Simulation summary

When the reaction Mo(C6H6)(CO)3* + O* → Mo(CO)3* + cyclo[CH(O)CHCHCHCHCH]* on Mo(110) is calculated with rev-vdW-DF2 (remark: this method puts whole depositions too far uphill), the reaction energy with each species adsorbed separately is 1.15 eV.

We ran scalar-relativistic r2SCAN on a neutral As atom interacting with a neutral Se atom in vacuum (lowest-lying state found, classical elastic scattering, repulsive part of the interaction, Se initially at rest, vs. As lab kinetic energy) (remark: not checked against measurements) and found that its nuclear stopping cross section at 195 eV is 395 eV Å², its nuclear stopping cross section at 585 eV is 730 eV Å², its nuclear stopping cross section at 1949 eV is 1350 eV Å² and its nuclear stopping cross section at 5846 eV is 2110 eV Å².